{"formula": "K3AsS3", "sg": "P213", "xc": "r2SCAN+rVV10", "ρ_calc [g/cm³]": 2.39, "decomposition energy (negative if stable) [meV atom⁻¹]": -61, "cohesive energy (E_coh) [eV/atom]": 3.28}
{"formula": "LuOCl", "sg": "P4/nmm", "xc": "r²SCAN", "ρ_calc [g/cm³]": 7.23, "cohesive energy (E_coh) [eV/atom]": 6.14}
{"formula": "MgTi2NbN5", "sg": "Cm", "xc": "r²SCAN", "magnetization M [μ_B/atom]": 0.00}
{"formula": "CaEr6Pt2Po2", "sg": "Imm2", "xc": "r²SCAN", "remark": "4f moments left out", "magnetization M [μ_B/atom]": 0.02}
{"formula": "Pt2SnS6", "sg": "P-31m", "xc": "HSE06+D3", "computed bandgap energy [eV]": 1.67}
{"formula": "Li5Al3V2O10", "sg": "C2/m", "xc": "r2SCAN+U", "computed direct gap E_g^dir [eV]": 1.46}
{"formula": "Si3BN5", "sg": "C2/m", "xc": "r²SCAN", "volume [A^3/atom]": 10.4}
{"formula": "LiAuO2", "sg": "Immm", "xc": "HSE", "computed direct gap E_g^dir [eV]": 3.48}
{"formula": "BaIn2Sn4", "sg": "Cc", "xc": "GGA-PBE", "magnetization M [μ_B/atom]": 0.00}
{"formula": "Ba2RuO5", "sg": "P4/mmm", "xc": "r²SCAN", "heat of formation [eV/atom]": -2.10}
{"formula": "Ba2CrVO6", "sg": "Fm-3m", "xc": "r²SCAN", "saturation magnetisation μ_0M_s [T]": 0.00}
{"formula": "Ti3PtB4", "sg": "Pmmm", "xc": "GGA-PBE", "ρ_calc [g/cm³]": 7.65, "decomposition energy (negative if stable) [meV atom⁻¹]": 34, "cohesive energy (E_coh) [eV/atom]": 6.80, "density of states at the Fermi level [per eV per atom]": 0.30}
{"formula": "CrCl", "sg": "P4/nmm", "xc": "r2SCAN+U", "heat of formation [eV/atom]": -0.55}
{"formula": "ThPdPb", "sg": "P-62m", "xc": "r²SCAN", "volume [A^3/atom]": 24.6}
{"formula": "SrCuScSe3", "sg": "Cmcm", "xc": "HSE", "volume [A^3/atom]": 22.8}
{"formula": "Cs3SnF5", "sg": "I4cm", "xc": "r²SCAN", "volume [A^3/atom]": 25.1}
{"formula": "RaPtO3", "sg": "C2/m", "xc": "vdW-DF3-opt2", "ρ_calc [g/cm³]": 9.70}
{"formula": "Na2CoS2", "sg": "Ibam", "xc": "HSE", "magnetization M [μ_B/atom]": 0.00}
{"formula": "CuCrSnSe4", "sg": "Imma", "xc": "r2SCAN+rVV10", "volume [A^3/atom]": 21.8}
{"formula": "Na2MgSe2", "sg": "C2/m", "xc": "HSE", "magnetization M [μ_B/atom]": 0.00}
{"formula": "Zr2Te3I4", "sg": "Cm", "xc": "HSE", "computed bandgap energy [eV]": 1.92}
{"formula": "Sr3FeOsO7", "sg": "I4mm", "xc": "r2SCAN+U", "volume [A^3/atom]": 13.3}
{"formula": "TaMo2B2", "sg": "Pmmn", "case": "spin-paired calculation", "xc": "GGA-PBE", "heat of formation [eV/atom]": -0.52}
{"formula": "MnCo2B2", "sg": "Cmmm", "xc": "r²SCAN", "computed bandgap energy [eV]": 0.00}
{"formula": "Ca4FeO5", "sg": "R-3m", "xc": "r2SCANh", "r2SCANh band gap [eV]": 2.36, "ΔE_g (smallest vertical gap minus band gap, r²SCANh) [eV]": 0.14}
{"formula": "ScAgSn", "sg": "F-43m", "xc": "r²SCAN", "bulk modulus K [GPa]": 67}
{"formula": "P3BrCl14", "sg": "I4/m", "xc": "r2SCAN+D4", "heat of formation [eV/atom]": -0.78}
{"formula": "LiO3", "sg": "Imm2", "xc": "r²SCAN", "ρ_calc [g/cm³]": 2.35, "decomposition energy (negative if stable) [meV atom⁻¹]": 118, "cohesive energy (E_coh) [eV/atom]": 3.18}
{"formula": "Cs2SbBrCl5", "sg": "I41/amd", "xc": "HSEsol", "heat of formation [eV/atom]": -1.45}
{"formula": "NaGeTaO5", "sg": "C2/c", "xc": "GGA-PBE", "heat of formation [eV/atom]": -2.28}
{"formula": "Li4Mg2P2Te", "sg": "P3m1", "xc": "r2SCANh", "computed bandgap energy [eV]": 2.51}
{"formula": "CdSb2O6", "sg": "P-31m", "xc": "r²SCAN", "electronic part of the relative permittivity at the r²SCAN level": 3.83}